Computed values

crystal, symmetry, expt., method, heat of formation [eV per atom]
BaLa2ZnSe4S, #140, -, r²SCAN+rVV10, -2.06
BaPbTe2, #166, -, HSEsol, -1.21
SnGe2S5, #109, -, r²SCAN+rVV10, -0.41
Cs2NiTe3, #63, -, r²SCAN+rVV10, -0.76
LaAlO3, Imma, La2Al2O6 (R-3c): formation enthalpy = -3588 kJ/mol (298 K), r2SCAN, -3.62
Sc4Ti4WRu6Ir, #225, -, PBEsol, -0.54
KYCd2S4, R3m, -, r²SCAN+rVV10, -1.48
ruthenium dioxide (RuO2), #122, RuO2 (P42/mnm): formation enthalpy = -72.8 kcal/mol (298 K), r2SCAN, -0.66
NaBa2YTi4O12, #13, -, HSE06, -3.19
La3CSb, #221, -, r²SCAN+rVV10, -0.72
ThZr2Te, #86, -, r2SCAN, -0.47
Ti3Cu2C2, #166, -, r2SCAN, -0.55
rubidium indium diselenide (RbInSe2), #15, -, r2SCAN, -1.13
NaAg2MgZnGa3S8, #3, -, r2SCAN, -0.89
BiIrMo3O12, P21/c, -, r2SCAN, -1.77
TaMo7PdAu3, C2/m, -, r2SCAN, 0.02
InSiSe3, P-31m, -, HSE06+D3, -0.60
MgAlBO4, #11, -, PBE0, -2.89
RbPtGa4Ge2, #123, -, r²SCAN+rVV10, -0.30
MgVO2, R-3m, -, HSE06, -2.65
Ag23InS8Br8, #5, -, r²SCANh, -0.29
CrZr31O15N33, P1, -, r2SCAN, -2.30
Rb2NiAl4Si2, I4/mmm, -, r²SCAN+rVV10, -0.23
Ti4TaWRe2Cd2, #99, -, r²SCAN+rVV10, -0.20